{"formula": "(101)-oriented α-cristobalite SiO2 capped with 4.9 NH2 per nm² of surface", "case": "HfCl4 adsorbed, in-plane cell area 1.63 nm², pressure of the gas 10 Pa", "xc": "transition-state theory on rev-vdW-DF2//r2SCAN+rVV10", "remark": "not checked against measurements; the slab has a lower form; the surface is metastable, as it has a lower form", "log10 of the fractional coverage of physisorbed or chemisorbed intact molecules in equilibrium with the gas at 250 °C, not counting reactions": -0.9}